Simulation summary

Ta3Ru in P4/mmm; vdW-DF-cx; DOS within ~0.2 eV of EF: 0.444 states/eV per atom; mean Fermi velocity ⟨vF⟩: 5.498 10⁵ m/s
monoclinic ordered Ge₀.₁₂₅Si₀.₈₇₅ in Cm, -2.4% equibiaxial strain in (001), other strain components zero; DFT (r2SCAN); E_strain: 17.93 meV atom⁻¹; average in-plane stress (σxx + σyy)/2 (tensile > 0): -6.150 GPa
hexagonal Ni₂La₂GeSi in P6̄m2; r2SCAN+SOC; calculated energy gap: 0.00 eV
Ti4C3 in I4/mmm; MACE-MPA-0 (machine-learned potential); enthalpy of formation: -0.80 eV/atom